{"formula": "4H-SiC", "case": "pair made of a gallium substitutional on silicon and a boron substitutional on silicon (GaSi–BSi), 4H, q = -1, C1 defect symmetry", "xc": "RPBE at r2SCAN's lattice", "shortest B–C bond length at the defect (96-site supercell, single k-point) [Å]": 1.685}